{"compound": "bare Ru(0001)", "system": "HfCl4 adsorbed on a full inhibitor layer of 1,3-dimethylimidazol-2-ylidene (bound by IMe → C5H7N2* + ½ H2; 3.8 per nm²), 1.57 nm² cell", "method": "transition-state theory on optB88-vdW//r2SCAN+rVV10", "remark": "not checked against measurements; with estimated vibrations", "Arrhenius parameter Ea of molecular desorption at 250 °C [eV]": 0.52, "lg(k_des/s⁻¹), molecular desorption, T = 150 °C": 10.3, "lg(k_des/s⁻¹), molecular desorption, T = 250 °C": 11.5, "lg(k_des/s⁻¹), molecular desorption, T = 350 °C": 12.3}
{"compound": "gas-phase release of a singly charged chlorine cation from MoClBr3⁺ to form MoBr3", "method": "ωB97M-V//ωB97X-D3(BJ)", "remark": "not checked against measurements", "fragmentation energy at 0 K [eV]": 7.62}
{"compound": "gaseous Al(acac)2", "system": "name: bis(acetylacetonato)aluminium", "method": "ωB97X-D3(BJ)", "ZPE [eV]": 6.201}
{"compound": "N interstitial at the Σ3 (111)[1-10] symmetric tilt grain boundary in CsCl-type IrAl", "system": "most stable site, one solute atom per 0.62 nm²", "method": "r2SCAN", "shortest N–Al interatomic distance involving the solute [angstrom]": 1.89, "shortest N–Ir interatomic distance involving the solute [angstrom]": 2.08, "net Bader charge of the N solute [e]": -1.83, "Voronoi cell volume of the N solute [Å3]": 10.2}
{"compound": "slab of AlN(0001) passivated with NH2 on ¾ of its uppermost Al atoms and NH3 on the remaining ¼, after one-for-one replacement of NH2 by Cl to a coverage of 6.0 Cl/nm²", "system": "1.00 nm² cell", "method": "HSE06//r2SCAN+rVV10", "remark": "a rebuilt layer, which a real surface needn't reach; the polar slab has an unscreened field", "valence-band maximum (VBM) of the upper half-slab on the absolute vacuum scale [eV]": -7.53}
{"compound": "ZrF4 (bulk)", "space_group": "C2/c", "system": "etch reaction ZrF4(s) + H(Me2amd)(g) → ZrF3(Me2amd)(g) + HF(g) (Me2amd = N,N'-dimethylacetamidinate)", "method": "r2SCAN+rVV10", "overall reaction energy per atom removed [eV]": 2.89}
{"compound": "non-crystalline Ga-Zn oxide of metal composition Ga:Zn = 2:1", "system": "O atom (bonded to 2 Ga and 1 Zn; 3.62 Å from the defect) at interstitial H (charge +1; as a hydroxyl; nearest metals Zn at 2.3 Å, Ga at 2.4 Å, Zn at 2.6 Å, Zn at 2.8 Å and Ga at 3.1 Å)", "method": "LAK on r2SCAN geometries", "remark": "such values missed their lab check; a learned potential made the glass", "electric quadrupole coupling constant C_Q of the O-17 nucleus [MHz]": 5.02}
{"compound": "corundum (Al2O3)", "system": "Ge_Al defect, charge +1", "method": "r2SCAN", "minimum principal value of the onsite force-constant tensor Φii of the germanium atom [eV/Å²]": 29.5, "on-site force constant of Ge along the intermediate principal axis [eV/Å²]": 33.8, "largest eigenvalue of the on-site force-constant matrix of Ge [eV/Å²]": 33.8}